{"formula": "Ta3PbC", "sg": "Cmcm", "xc": "r²SCAN", "ΘD (elastic) [K]": 261.0}
{"formula": "MnTiF6", "sg": "P-1", "xc": "r²SCAN", "ΘD (elastic) [K]": 351.0}
{"formula": "Zr2Ti2Hg", "sg": "Cmmm", "xc": "PBEsol", "ΘD (elastic) [K]": 259.6}
{"formula": "MgAgCd2Te4", "sg": "Ama2", "xc": "PBEsol", "ΘD (elastic) [K]": 134.2}
{"formula": "IrSnSe4", "sg": "P2/m", "xc": "r²SCAN+D3(BJ)", "ΘD (elastic) [K]": 232.7}
{"formula": "MgCu2SiS4", "sg": "I-42m", "xc": "PBEsol", "ΘD (elastic) [K]": 371.8}
{"formula": "NbNi5", "sg": "C2/m", "xc": "PBEsol", "ΘD (elastic) [K]": 465.7}
{"formula": "awaruite (Ni3Fe)", "xc": "r²SCAN", "ΘD (elastic) [K]": 523.0, "experimental value": "Ni3Fe (phase not stated): Debye temperature = 400 K (calorimetric, approximate value, specific heat)"}
{"formula": "Cs2MnBr4 (cesium tetrabromomanganate(II))", "sg": "I4/mmm", "xc": "PBEsol", "remark": "not the ground state", "ΘD (elastic) [K]": 132.4}
{"formula": "La5P4S", "sg": "Immm", "xc": "r²SCAN", "ΘD (elastic) [K]": 332.0}
{"formula": "Cr2TiW2N5", "sg": "P3m1", "case": "P3m1 configuration, 5% heteroatomic pairs", "xc": "PET-OMat-S (machine-learned potential)", "ΘD (elastic) [K]": 519.2}
{"formula": "CdZn4S3Se2", "sg": "I-4m2", "xc": "PBEsol", "ΘD (elastic) [K]": 286.2}